Simulation summary

r²SCAN+rVV10 predicts that a parallel bilayer of CdI₂-type ZnBr₂ on HfSe₂ in AbC AbC stacking (anion positions in capital letters, lowest plane first, strained to remove the lattice mismatch) (remark: not checked against measurements) has a vertical distance between the nearest atomic planes of adjacent layers of 3.217 Å, an electrostatic potential step Δφ across the slab (vacuum above minus below) of 91.1 mV, an interlayer breathing mode of rigid layers of 27.3 cm⁻¹ and an interlayer electron transfer (bottom to top) of -2.09 ×10¹² cm⁻².

r²SCAN+rVV10 gives two-layer GaSe in parallel orientation (lower layer AbbA, upper layer BccB) (under -2% biaxial strain, stacking listed bottom to top, anions in uppercase) (remark: not checked against measurements) a vertical distance between the nearest atomic planes of adjacent layers of 3.342 Å, an electrostatic potential step Δφ across the slab (vacuum above minus below) of -17.4 mV, an interlayer shear mode (SM) frequency for rigid layers of 12.4 cm⁻¹, an interlayer breathing mode of rigid layers of 24.0 cm⁻¹, an average electrostatic potential at the top-layer atoms relative to the bottom-layer atoms of -17.7 mV and an interlayer electron transfer (bottom to top) of 0.59 ×10¹² cm⁻².

rev-vdW-DF2 predicts that monolayer boron phosphide on a polar monolayer of α-In2Se3-type Ga2S3 (2×2 on √3×√3 cells, rotated by 30°, the polar layer strained to fit, the polar layer's dipole towards boron phosphide, which lies on its fourfold side) (remark: not checked against measurements) has a vertical distance between the nearest atomic planes of adjacent layers of 3.570 Å and an electrostatic potential jump across the slab, top minus bottom vacuum of 1.401 V.

optB86b-vdW predicts that a parallel two-layer stack with HfSe₂ (AbC) below and CdCl₂ (AbC) above (anion positions in capital letters, lowest plane first, strained to remove the lattice mismatch) (remark: not checked against measurements; sensitive to the choice of valence shells) has a vertical distance between the nearest atomic planes of adjacent layers of 3.044 Å.

r²SCAN+rVV10 predicts that an antiparallel bilayer of CdI2-type ZnCl2 on GaS in AbbA BaC stacking (sites lettered from the bottom, anions in capitals, strained to a common lattice) (remark: not checked against measurements) has a vertical distance between the nearest atomic planes of adjacent layers of 3.168 Å, an electrostatic potential step Δφ across the slab (vacuum above minus below) of 72.0 mV, an interlayer shear mode (SM) frequency for rigid layers of 16.5 cm⁻¹, an interlayer breathing mode of rigid layers of 33.6 cm⁻¹ and an interlayer electron transfer (bottom to top) of -1.81 ×10¹² cm⁻².